Computed values

Q: What does DFT-r2SCAN give for substitutional Mo on the Ga site in beta-gallium(III) oxide in C2/m, no. 12 (at the 4i position with 4 O nearest neighbours at 1.85 Å on average)?
A: The distance from the Mo atom to its nearest neighbour, O (charge +3) is 1.76 Å, the displacement of the Mo atom from the lattice site (charge +3) is 0.02 Å, the distance from the Mo atom to its nearest neighbour, O (charge +2) is 1.80 Å, the displacement of the Mo atom from the lattice site (charge +2) is 0.27 Å, the distance from the Mo atom to its nearest neighbour, O (charge +1) is 1.87 Å and the displacement of the Mo atom from the lattice site (charge +1) is 0.32 Å.

Task: estimate the DFT-r2SCAN result for substitutional Mo on the Al site in α-aluminum oxide in R-3c, no. 167.
Answer: distance from the Mo atom to its nearest neighbour, O (charge -3) 2.17 Å and displacement of the Mo atom from the lattice site (charge -3) 0.06 Å

Q: What does DFT-HSE06 give for a Mo interstitial defect in o-hafnia in Pca21, no. 29?
A: The distance from the Mo atom to its nearest neighbour, O (charge +6) is 1.80 Å, the distance from the Mo atom to its nearest neighbour, O (charge +5) is 1.84 Å, the distance from the Mo atom to its nearest neighbour, O (charge +4) is 1.92 Å, the distance from the Mo atom to its nearest neighbour, O (charge +3) is 2.00 Å, the distance from the Mo atom to its nearest neighbour, O (charge +2) is 2.02 Å and the distance from the Mo atom to its nearest neighbour, O (charge +1) is 2.06 Å.

Q: What does DFT-r2SCAN give for Mo on Al's site in YAG (Y3Al5O12) in Ia-3d (on the 16a site with 6 O neighbours at a mean 1.92 Å)?
A: The distance from the Mo atom to its nearest neighbour, O (charge +3) is 1.91 Å, the displacement of the Mo atom from the lattice site (charge +3) is 0.00 Å, the distance from the Mo atom to its nearest neighbour, O (charge +2) is 1.95 Å, the displacement of the Mo atom from the lattice site (charge +2) is 0.00 Å, the distance from the Mo atom to its nearest neighbour, O (charge +1) is 2.00 Å and the displacement of the Mo atom from the lattice site (charge +1) is 0.00 Å.